First-principles data

SevenNet-0 (machine-learned potential) predicts that magnesium copper arsenide (Mg₂Cu₃As) (R-3m, rhombohedral) (remark: without LO-TO splitting) has an ω_max(Γ) of 259 1/cm.
DFT-PBEsol gives Sn₃Ge₂Si₇ (Cm, monoclinic) (remark: without LO-TO splitting) an ω_max(Γ) of 461 1/cm.
DFT-r2SCAN predicts that Ti₅WZn₂ intermetallic (I4/mmm, tetragonal) has a formation energy of -0.11 eV atom⁻¹.
DFT-HSE06 predicts that Mg₂ZnAl₆ intermetallic (C2/m, monoclinic) has a formation energy of 0.04 eV atom⁻¹.
MACE-MPA-0 (machine-learned potential) gives Hf₂TiNi intermetallic (P4mm, tetragonal) an elastic constant C44 of 47.83 GPa, a ν_VRH of 0.350, a longitudinal acoustic velocity (polycrystalline average) of 3.942 km/s, a polycrystalline transverse sound velocity of 1.891 km/s and a Debye characteristic temperature from elastic data of 242.9 K.
DFT-HSE06 gives copper indium nitride (Cu₆In₂N) (Fm-3m, cubic) (remark: without LO-TO splitting) an ω_max(Γ) of 397 1/cm.
DFT-PBEsol predicts that ordered In₀.₂₅Ga₀.₇₅P (P3m1, trigonal) (under biaxial strain of -2.4% in the (10-10) plane) has a V/N of 20.7 A^3/atom.
N12 predicts that TaVIr2O8 (Immm) (-0.5% biaxial strain in the (001) plane) has a magnetic moment per atom of 0.00 μ_B/atom.
DFT-PBEsol predicts that γ-Ge3N4 (Fd-3m) (+3% uniaxial strain along [111], other dimensions held) has a total (electronic + ionic) dielectric constant of 16.7. Measurements on Ge3N4 (phase not stated) find a static permittivity of 6.5 (film).
r2SCAN+SOC gives Ti6GaAs2 (P-62m) a V/N of 16.1 A^3/atom.
PET-OMat-S (machine-learned potential) gives chalcopyrite zinc silicon diphosphide (uniaxial [110] strain of -2%) a V/N of 19.1 A^3/atom.
DFT-PBEsol predicts that sodium zinc arsenate (I-4, tetragonal) (uniaxial [100] strain of -2%) has a total (electronic + ionic) dielectric constant of 6.7.
DFT-HSE06 gives Sr₂RhAg intermetallic (P4/mmm, tetragonal) a calculated energy gap of 0.00 eV.
DFT-PBEsol gives titanium nickel silicide (TiNi₂Si₂) (P4/mbm, tetragonal) a magnetic moment per atom of 0.02 μ_B/atom.
TASK predicts that ordered Mg₀.₂Cd₀.₂Hg₀.₆Te (R3m, rhombohedral) has an electron band mass of 0.04 m0.
PET-OMat-S (machine-learned potential) gives La2S2Te (P-3m1) a formation energy of -2.05 eV atom⁻¹.